{"formula": "gaseous Ga(iPr)3", "case": "name: triisopropylgallium", "xc": "binary-encounter-Bethe (BEB) theory on Hartree-Fock orbitals with an ωB97M-V threshold", "remark": "not checked against measurements", "electron-impact TICS at 10 eV [Å²]": 0.643, "electron-impact TICS at 12 eV [Å²]": 1.38, "electron-impact TICS at 15 eV [Å²]": 3.63, "electron-impact TICS at 20 eV [Å²]": 9.77, "electron-impact TICS at 30 eV [Å²]": 18.8, "electron-impact TICS at 50 eV [Å²]": 26.4}
{"formula": "gaseous SnH2(OMe)2", "case": "name: dihydridodimethoxotin", "xc": "binary-encounter-Bethe (BEB) theory on Hartree-Fock orbitals with an ωB97M-V threshold", "remark": "not checked against measurements", "electron-impact TICS at 10 eV [Å²]": 0.00646, "electron-impact TICS at 12 eV [Å²]": 0.406, "electron-impact TICS at 15 eV [Å²]": 1.54, "electron-impact TICS at 20 eV [Å²]": 4.20, "electron-impact TICS at 30 eV [Å²]": 8.46, "electron-impact TICS at 50 eV [Å²]": 12.1}